Simulation summary

compound, space group, case, theory, remark, ΔE_sub [eV]
Ca₂NiSn₂, C2/m, "Al_Sn defect (9-fold site), substituted fraction x = 1/12", PET-MAD-S 1.6 (machine-learned potential), -, 0.96
GeSb₄STe₆, P-3m1, "Pb_Sb defect (next to 6 Te), substituted fraction x = 1/12", DFT-HSE06, doubtful: it includes the strain energy of another functional's geometry, -0.31
ordered TaW₂.₅Mo₀.₅N₄, P1, "C_N defect (site 8 of 8), substituted fraction x = 1/16", r²SCAN+SOC, doubtful: it includes the strain energy of another functional's geometry, -0.17
BaSr2S3, Immm, "F substituting for S (site 1 of 2), 1 in 15", DFT-HSE06, -, -0.45
TlInTiF₆, Cm, "S_F defect (site 3 of 4), substituted fraction x = 1/24", DFT-HSE06, -, 4.11
Ca₂PtAu, Fm-3m, "Na_Ca defect, substituted fraction x = 1/16", r²SCAN+SOC, doubtful: it includes the strain energy of another functional's geometry, 1.18
chalcopyrite MgGeP₂, -, "Se_Mg defect, substituted fraction x = 1/8", DFT-HSE06, doubtful: it includes the strain energy of another functional's geometry, 2.94
Ba₂TiRuO₆, Cmmm, "K_Ba defect, substituted fraction x = 1/6", PET-OMat-S (machine-learned potential), -, 2.86
Ca₂Pd₃AuAl₄, P-4m2, "Zr_Ca defect, substituted fraction x = 1/8", DFT-PBEsol, -, 0.63
YWN₂, Pnma, "O_N defect (next to 3 W and 3 Y), substituted fraction x = 1/16", DFT-HSE06, -, -1.77
Rb2MgZn2Se4, C2/m, "Ca substituting for Mg, 1 in 4", DFT-HSE06, -, -1.58
Heusler TiCo2Al, Fm-3m, "W substituting for Ti, 1 in 8", DFT-r2SCAN, -, 1.18
ZrIr2In, I4/mmm, "Al substituting for In, 1 in 8", AM05, doubtful: it includes the strain energy of another functional's geometry, -1.10
Y₆MoO₁₂, R-3, "Se_O defect (next to 4 Y), substituted fraction x = 1/36", DFT-PBEsol, doubtful: the cell isn't fully relaxed, 5.83
Pd₄Ag₅, C2/m, "In_Pd defect (next to 8 Ag and 4 Pd), substituted fraction x = 1/16", DFT-PBEsol, -, -1.11
ordered Cd₀.₅Hg₀.₅S₀.₂₅Se₀.₇₅, Pm, "Br_S defect, substituted fraction x = 1/4", r²SCAN+SOC, doubtful: it includes the strain energy of another functional's geometry, 0.25
HfW₃C₄, P-1, "Nb_W defect (site 2 of 2), substituted fraction x = 1/12", r²SCAN+SOC, doubtful: it includes the strain energy of another functional's geometry, -2.17
ordered AgGaSe₁.₅Te₀.₅, C2, "Ge_Ga defect, substituted fraction x = 1/8", PET-MAD-S 1.6 (machine-learned potential), -, 1.55
LiBeSb, Cmc2₁, "Mg_Li defect, substituted fraction x = 1/8", DFT-PBEsol, -, 1.57
ordered Rb₀.₅Li₀.₅Cl, Cmcm, "S_Cl defect (4-fold site), substituted fraction x = 1/24", SevenNet-0 (machine-learned potential), -, 2.86
Y6SbP2Se3, P-1, "S substituting for P, 1 in 6", DFT-HSE06, doubtful: it includes the strain energy of another functional's geometry, -0.34
HfSi₂, C2/c, "Sc_Hf defect, substituted fraction x = 1/10", optPBE-vdW, doubtful: it includes the strain energy of another functional's geometry, -0.29
GeBi4Se7, P-3m1, "Sn substituting for Bi (site 2 of 2), 1 in 12", vdW-DF2, doubtful: it includes the strain energy of another functional's geometry, 0.33
NiAs-type TiS, -, "Br_S defect, substituted fraction x = 1/18", vdW-DF3-opt2, doubtful: it includes the strain energy of another functional's geometry, 2.19
Ti₄ZnGeC₂, P-6m2, "F_C defect, substituted fraction x = 1/8", SevenNet-0 (machine-learned potential), -, -0.71
Ir₄Cu, I4/m, "Ag_Cu defect, substituted fraction x = 1/8", DFT-PBEsol, -, 1.12
Ga2AlB2As5, R3m, "Sn substituting for Ga (site 2 of 2), 1 in 6", r²SCAN+D3(BJ), doubtful: it includes the strain energy of another functional's geometry, 1.97
Ru3Sn7, Im-3m, "In substituting for Sn (7-fold site), 1 in 28", PET-MAD-S 1.6+D3(BJ) (machine-learned potential), -, 0.28
ZnIn₂SnO₆, R3, "Sb_Sn defect, substituted fraction x = 1/7", DFT-HSE06, doubtful: it includes the strain energy of another functional's geometry, 1.46
Ag₂HgGeS₄, I-42m, "O_S defect, substituted fraction x = 1/16", DFT-r2SCAN, -, -0.75
Pd25Ge9, P-3, "Sb substituting for Ge (8-fold site), 1 in 9", DFT-r2SCAN, -, 0.27
MgCd₅S₄Te₂, P3m1, "Se_Te defect (next to 4 Cd), substituted fraction x = 1/8", GAM, doubtful: it includes the strain energy of another functional's geometry, -0.51